DFT results

At the rev-vdW-DF2 level, the reaction Al(CH3)3* → Al(CH3)2* + CH3* on Al-terminated γ-TiAl(110) precovered with 8.8 Cl per nm² (1.37 nm² cell) (remark: the layer has a lower arrangement that the search missed; the surface itself rearranges; counts from the reactant's rearranged layer; the search may have missed a lower arrangement of the layer; may include a further rebuilding of the surface; the layer is metastable) shows an Al-C bond length in the transition state (breaking bond) of 3.64 angstrom, a magnitude of the TS imaginary frequency with the slab atoms held fixed of 51 cm⁻¹, a net atomic Bader charges summed over the adsorbate in the transition state of 0.13 e and a zero-point energy correction to the forward activation energy of -0.01 eV.
According to rev-vdW-DF2, the reaction Al(CH3)2Cl* → Al(CH3)Cl* + CH3* on Al/Co-terminated CoAl(110) precovered with 6.6 CO per nm² (0.91 nm² cell) (remark: the saddle has no imaginary mode on a rigid slab; the layer rearranges into a higher form than its reference, and a lower one may exist) has an Al-C bond length in the transition state (breaking bond) of 2.30 angstrom, a net atomic Bader charges summed over the adsorbate in the transition state of 0.17 e and a zero-point energy correction to the forward activation energy of 0.02 eV.
According to rev-vdW-DF2, the reaction Al(CH3)2Cl* → Al(CH3)Cl* + CH3* on Al-terminated RuAl(100) precovered with 3.1 (Cp) per nm² (surface cell area 1.61 nm²) (remark: the saddle has no imaginary mode on a rigid slab) has an Al-C bond length in the transition state (breaking bond) of 2.83 angstrom, a net atomic Bader charges summed over the adsorbate in the transition state of -1.30 e and a zero-point energy correction to the forward activation energy of -0.01 eV.
At the rev-vdW-DF2 level, scission of surface-bound Al(CH3)3 into surface-bound Al(CH3)2 and CH3 on Mo(321) predosed with Br to 6.3 atoms/nm² (surface cell area 1.11 nm²) shows an Al-C bond length in the transition state (breaking bond) of 2.60 angstrom, a magnitude of the TS imaginary frequency with the slab atoms held fixed of 46 cm⁻¹, a net atomic Bader charges summed over the adsorbate in the transition state of -0.16 e and a zero-point energy correction to the forward activation energy of -0.01 eV.